Simulation summary

formula & space group & case & functional & remark & result & measured \\
\hline
Hf$_2$Ti$_3$N$_5$ & I4/mmm & neutral V$_\text{N}$ (next to 5 Hf and 1 Ti), vs. pure elements, 50 atoms/cell & r²SCAN+D3(BJ)-ATM & doubtful: it includes the strain energy of another functional's geometry & ΔE$_f$ 3.66 eV & - \\
SrCaZnWO6 & Pc & - & DFT (LDA) & - & directional harmonic mean hole mass ⟨1/m$_h$*⟩⁻¹ 0.864 m0; E$_{mix}$ (ref. Sr$_2$ZnWO$_6$ and Ca$_2$ZnWO$_6$, both P21/c) 10.48 meV atom⁻¹ & - \\
Co$_2$ZrSi$_2$(100) slab & I4/mmm & film thickness 7.4 Å & DFT (PBEsol) & - & mean nearest-neighbour (NN) spacing 2.322 angstrom; slab thickness between the outermost nuclei 5.846 angstrom; separation of the closest pair of atoms 2.188 angstrom & - \\
ScY$_2$AlO$_6$(11$\bar{2}$0) slab & P$\bar{6}$m2 & film thickness 7.1 Å & HSEsol & - & E$_{vac}$ − E$_{VBM}$ 6.15 eV & - \\
AuInSn$_2$(110) slab & P4/mmm & film thickness 7.3 Å & DFT (PBEsol) & - & work function Φ 4.21 eV & - \\
Ba2TiSnO6 & Fm-3m & In substituting for Sn, 1 in 4 & DFT (r2SCAN) & - & substitutional energy 2.04 eV & - \\
ZrSi2 & Fddd & (110) surface, 8.8 Å film & DFT (r2SCAN) & - & work function Φ 3.84 eV & ZrSi2 (Cmcm): work function = 3.9 eV \\
cuprite Cu$_2$O(111) slab & - & film thickness 7.3 Å & PET-MAD-S 1.6 (machine-learned potential) & - & γ$_{surf}$ 1.00 J/m2 & - \\
α-AgCuPO$_4$ & - & neutral V$_\text{Cu}$, vs. pure elements, 28 atoms/cell & DFT (PBEsol) & doubtful: the cells may be in different spin or electronic states, so their differences needn't come from the stated change & ΔE$_f$ 1.19 eV & - \\
TiRuO$_4$ & - & (010) film, film thickness ca. 13 Å, Miller indices {110} in the underlying tetragonal lattice, Se substitution at the outermost O positions & DFT (r2SCAN) & - & calculated E$_g$ 0.00 eV & - \\
NiAl$_5$(001) slab & P2/m & film thickness 13.1 Å & DFT (PBEsol) & doubtful: the cells may differ in a second way, such as a distortion that only some of them made, so their differences needn't come from the stated change & work function Φ 4.11 eV & - \\
corundum-type Ti2O3 & R-3c & (0001) surface, 7.0 Å film & DFT (r2SCAN) & - & electron affinity 3.34 eV & - \\